Calculated properties

Compound; System; Functional; Remark; Isotropic ¹⁷⁷Hf hyperfine coupling a [MHz]; Axial ¹⁷⁷Hf hyperfine coupling b (A∥ = a + 2b) [MHz]
baddeleyite-type HfO2; Ba atom occupying a Hf lattice site adjacent to a Nb atom occupying a Hf lattice site, charge 0, spin 1/2, about C1 symmetry, nucleus: Hf with 7 O at 2.00 to 2.77 Å, 2.77 Å from the atom with the most spin; r2SCAN on HSE06 geometries; "this charge is never the stable one; the isotropic part lacks core polarization"; -14.2; 0.28